DFT results

According to r²SCAN, TlCr5S8 (C2/m) has a heat of formation of -1.01 eV/atom.
According to r²SCAN, O3-NaRhO2 (R-3m) has a heat of formation of -1.35 eV/atom.
According to r²SCAN, LiYSiO4 (Pnma) has a heat of formation of -3.25 eV/atom.
At the r2SCAN+rVV10 level, Hg3SeS2 (Cmc2_1) shows a heat of formation of -0.21 eV/atom.